First-principles data

At the HSE06 on r²SCAN geometries level, an In atom (bonded to 5 O at 2.12 to 2.16 Å) (the higher in coupling of 2 such) in amorphous In-Ga-Zn-O (In:Ga:Zn = 4:2:3) (defect-free, melt-quenched sample 6) (remark: such values missed their lab check, which had only other elements; a learned potential made the glass) shows a ¹¹⁵In nuclear quadrupole coupling constant (C_Q) of 267 MHz.
According to LAK on r²SCAN geometries, an In atom (bonded to 6 O; to 5 O without the defect; 2.69 Å from the defect) at interstitial H (charge +1; as a hydroxyl; nearest metals Zn at 2.3 Å, Zn at 2.6 Å, Zn at 2.6 Å, In at 2.7 Å and In at 2.8 Å) in amorphous In-Ga-Zn-O (In:Ga:Zn = 1:1:2) (remark: such values missed their lab check, which had only other elements; a learned potential made the glass) has a ¹¹⁵In nuclear quadrupole coupling constant (C_Q) of 170 MHz.
At the LAK on r²SCAN geometries level, an In atom (bonded to 5 O; to 6 O without the defect; 3.78 Å from the defect) at an O vacancy (charge +2; the missing O was bonded to 2 In and 1 Zn; nearest metals In at 2.0 Å, In at 2.1 Å, Zn at 2.3 Å, Ga at 3.1 Å and Zn at 3.2 Å) in amorphous InGaZnO4 of low density (5.24 g/cm³) (remark: such values missed their lab check, which had only other elements; a learned potential made the glass; includes a lasting rearrangement of the glass) shows a ¹¹⁵In nuclear quadrupole coupling constant (C_Q) of -145 MHz.
At the HSE06 on r²SCAN geometries level, an In atom (bonded to 6 O; 3.57 Å from the defect) at an O vacancy holding one H (charge +1; as H on metal; the missing O was bonded to 1 In and 2 Ga; nearest metals Ga at 2.0 Å, In at 2.0 Å, Ga at 2.4 Å, Ga at 3.5 Å and Zn at 3.5 Å) in amorphous In-Ga-Zn-O (In:Ga:Zn = 2:3:1) (remark: such values missed their lab check, which had only other elements; a learned potential made the glass; the sign means little, as η is near 1) shows a ¹¹⁵In nuclear quadrupole coupling constant (C_Q) of -120 MHz.
According to HSE06 on r²SCAN geometries, an In atom (neighbours O at 2.16, 2.18, 2.22, 2.23, 2.46 and 2.53 Å; H at 1.78 Å; nearest metal Zn at 2.97 Å; 1.78 Å from the defect) at interstitial H (charge -1; as H on metal; nearest metals In at 1.8 Å, In at 2.1 Å, Zn at 2.3 Å, In at 3.2 Å and In at 3.3 Å) in amorphous In-Ga-Zn-O (In:Ga:Zn = 5:1:3) (remark: such values missed their lab check, which had only other elements; a learned potential made the glass; usually not the lowest form at this charge; includes a lasting rearrangement of the glass) has a ¹¹⁵In nuclear quadrupole coupling constant (C_Q) of -278 MHz and a η (EFG) of 0.84.
According to LAK on r²SCAN geometries, an In atom (bonded to 6 O at 2.08 to 2.34 Å) (the higher in coupling of 2 such) in amorphous indium gallium oxide with an atomic In:Ga ratio of 3:1 (defect-free, melt-quenched sample 4) (remark: such values missed their lab check, which had only other elements; a learned potential made the glass) has a ¹¹⁵In nuclear quadrupole coupling constant (C_Q) of 155 MHz.
According to HSE06 on r²SCAN geometries, an In atom (bonded to 5 O; 3.98 Å from the defect) at an O vacancy (charge 0; the missing O was bonded to 2 In, 1 Ga and 1 Zn; nearest metals In at 1.5 Å, In at 1.7 Å, Ga at 2.3 Å, Zn at 2.9 Å and Ga at 3.4 Å) in amorphous In-Ga-Zn-O (In:Ga:Zn = 3:1:2) (remark: such values missed their lab check, which had only other elements; a learned potential made the glass; includes a lasting rearrangement of the glass) has a ¹¹⁵In nuclear quadrupole coupling constant (C_Q) of -239 MHz.
According to HSE06 on r²SCAN geometries, an In atom (bonded to 5 O; 2.43 Å from the defect) at an O vacancy holding one H (charge -1; as H on metal; the missing O was bonded to 3 In; nearest metals In at 1.9 Å, In at 2.0 Å, In at 2.4 Å, In at 2.7 Å and Zn at 4.0 Å) in amorphous indium zinc oxide with an atomic In:Zn ratio of 5:1 (remark: such values missed their lab check, which had only other elements; a learned potential made the glass; the structure isn't a minimum in HSE06; it may ionize in a larger cell; metals trap two of the electrons, and in HSE06 such forms are almost never as stable as charge +1) has a ¹¹⁵In nuclear quadrupole coupling constant (C_Q) of 272 MHz.
According to HSE06 on r²SCAN geometries, an In atom (bonded to 5 O; 2.80 Å from the defect) at interstitial H (charge -1; as H on metal; nearest metals In at 2.0 Å, In at 2.0 Å, In at 2.8 Å, In at 2.9 Å and In at 3.0 Å) in amorphous In-Ga-Zn-O (In:Ga:Zn = 3:1:1) (remark: such values missed their lab check, which had only other elements; a learned potential made the glass; usually not the lowest form at this charge; includes a lasting rearrangement of the glass) has a ¹¹⁵In nuclear quadrupole coupling constant (C_Q) of 248 MHz.
At the HSE06 on r²SCAN geometries level, an In atom (bonded to 5 O; 3.52 Å from the defect) at an O vacancy (charge +2; the missing O was bonded to 1 In and 3 Ga; nearest metals In at 2.0 Å, Ga at 2.3 Å, Ga at 2.5 Å, Ga at 2.6 Å and Ga at 2.9 Å) in amorphous indium gallium oxide with an atomic In:Ga ratio of 1:1 (remark: such values missed their lab check, which had only other elements; a learned potential made the glass) shows a ¹¹⁵In nuclear quadrupole coupling constant (C_Q) of -277 MHz.
At the r2SCAN meta-GGA level, an In atom (bonded to 5 O at 2.08 to 2.25 Å) in amorphous In-Ga-Zn-O (In:Ga:Zn = 10:1:1) (defect-free, melt-quenched sample 1) (remark: such values missed their lab check, which had only other elements; a learned potential made the glass) shows a ¹¹⁵In nuclear quadrupole coupling constant (C_Q) of 231 MHz and a η (EFG) of 0.67.
At the HSE06 on r²SCAN geometries level, an In atom (with a share of the trapped electrons; neighbours O at 2.15, 2.20, 2.31 and 2.42 Å; nearest metal In at 2.81 Å; 1.83 Å from the defect) at an O vacancy (charge 0; the missing O was bonded to 2 In and 2 Zn; nearest metals In at 1.3 Å, In at 1.8 Å, Zn at 2.3 Å, Zn at 2.7 Å and Ga at 3.5 Å) in amorphous In-Ga-Zn-O (In:Ga:Zn = 2:1:1) (remark: such values missed their lab check, which had only other elements; a learned potential made the glass; includes a lasting rearrangement of the glass) shows a ¹¹⁵In nuclear quadrupole coupling constant (C_Q) of -293 MHz and a η (EFG) of 0.58.